DFT results

[GGA-PBEsol] ClI₄Rb₅ in Immm, (001) face, 12.7 Å film: surface energy per unit area = 0.2 J/m^2
[r2SCAN+rVV10] W2SnTe2S2Se2 in P1 (remark: doubtful: it includes the strain energy of another functional's geometry): W₂SnS₄Se₂–W₂SnTe₄Se₂ mixing energy (Cm endmembers as reference) = 14.59 meV per atom
[HSE12s] Co-Cu-Al compound Co₂CuAl₃ in P4/mmm, (101) face, 8.1 Å film: spin polarisation of the electronic states near the Fermi level = 6.33 %, largest local magnetic moment (spin contribution) = 1.858 μ_B
[HSE06] C₄HgN₄Se₄Zn in P1, neutral N vacancy defect, 28-atom cell, from the pure elements: formation energy = 3.1 eV
[r2SCAN+SOC] TaNbC₂ (tantalum niobium carbide) in P31m, neutral Ta self-interstitial, 36-atom cell: density of electronic states g(E) within roughly 0.4 eV on either side of the Fermi level = 0.449 states/eV per atom
[HSE06] Rb₂NaMnO₄ (rubidium sodium manganese oxide) in P2₁/m, (010) face, 11.9 Å film: calculated bandgap energy = 3.4 eV
[r²SCAN] CdZnO₂ (cadmium zinc oxide) in I4̄2d, neutral Cd vacancy defect, 32-atom cell: net μ_spin per cell = 2 μ_B, largest local magnetic moment (spin contribution) = 0.394 μ_B
[HSE06] MoV₃Se₈ (molybdenum vanadium selenide) in Pm, neutral vanadium vacancy defect (site 1 of 3), 24-atom cell, from the pure elements (remark: doubtful: it includes the strain energy of another functional's geometry): formation energy = 4.5 eV
[LDA] Ta-Co compound Ta₂Co in I4/mcm, Fe at the Co position, 1 in 8 (remark: doubtful: it includes the strain energy of another functional's geometry): substitutional energy = 0.3 eV
[r²SCAN] Ti₃SnC (titanium tin carbide) in C2/m, W at the Ti position (site 2 of 2), 1 in 18: unit-cell parameter a = 8.402 angstrom, b-axis length = 8.316 angstrom, lattice constant c = 4.332 angstrom, average distance from the dopant site to its 2 nearest neighbors = 2.125 angstrom, relative change in volume per atom = -0.078 %
[vdW-DF2] Ba₂BiCa₂OP in I4mm, neutral Ba vacancy defect (14-fold site), 35-atom cell (remark: doubtful: the moment doesn't fit the electron count, so bands are partly filled on this k-mesh): net μ_spin per cell = 0.792 μ_B, largest local magnetic moment (spin contribution) = 0.123 μ_B
[r2SCAN-L] Ir-Ni-Cu compound IrNiCu₅ in Cm: density of electronic states g(E) within roughly 0.4 eV on either side of the Fermi level = 0.689 states/eV per atom
[HISS] HgAsP in R3m, (11-20) surface, 5.1 Å film: calculated bandgap energy = 1.1 eV
[HSE06] magnesium sulfide in P4₂/mnm, (001) face, 10.2 Å film: calculated direct band gap = 4.209 eV
[r2SCANh] HgZn3S4 in Amm2: calculated bandgap energy = 2.2 eV
[HSE06] Ba2Au4Sn3Sb in C222, Ag substituting for Au (site 1 of 3), 1 in 12: density of electronic states g(E) within roughly 0.4 eV on either side of the Fermi level = 0.379 states/eV per atom
[PBEsol+DMFT] V-Mo compound VMo₂ in C2/m, (001) face, 4.4 Å film: largest persistent d-electron local moment in the paramagnet = 0.293 μ_B, largest equal-time local magnetic moment of any d shell = 1.887 μ_B, mass enhancement factor = 1.225
[BLYP] CaRuNiSi₂ (calcium ruthenium nickel silicide) in I4̄m2, (100) face, 5.9 Å film: density of electronic states g(E) within roughly 0.2 eV on either side of the Fermi level = 0.650 states/eV per atom
[r²SCAN] AgAuHgO₄ (silver gold mercury oxide) in P1̄: volume per atom = 13 Å³ per atom
[rev-vdW-DF2] hexagonal close-packed aluminum, (101̄1) face, 15.3 Å film: electron work function = 4.3 eV; vs lab value: Al (Fm-3m): work function = 4.24 eV (298 K, contact potential difference)
[GGA-PBEsol] AsCu₃S₄ in P4̄3m, Au at the As position, 1 in 4: density of electronic states g(E) within roughly 0.4 eV on either side of the Fermi level = 0.508 states/eV per atom
[vdW-DF2] Ti-Co-Al compound TiCoAl₄ in Amm2, neutral Co vacancy defect, 36-atom cell: density of electronic states g(E) within roughly 0.4 eV on either side of the Fermi level = 0.563 states/eV per atom
[revM06] ramsdellite titanium dioxide: calculated maximum bandgap in the neighbourhood of the Fermi energy = 6.263 eV, calculated E_LUMO − E_HOMO = 6.263 eV; vs lab value: TiO2 (phase not stated): band gap = 3.2 eV (bulk)
[r2SCAN+D3(BJ)-ATM] sodium hexachlorozirconate in R3̄, 2D sheet, 1 layer: valence band maximum below the vacuum level = 8.6 eV